Hf$_2$PbCaO$_6$ in I-42m, tetragonal | LDA+U (remark: doubtful) | CBM effective mass: 0.44 m_e
Al$_2$Sc$_3$N$_5$ in Immm, orthorhombic | DFT (LDA) (remark: doubtful) | CBM effective mass: 0.34 m_e